Simulation summary

crystal  space group  system  method  strain normal to the (0001) plane [%]
In2AsP  P3m1  +1% biaxial strain in the (0001) plane  r2SCAN  -0.512
CdZnO2  P3m1  -1% biaxial strain in the (0001) plane  PBEsol  0.964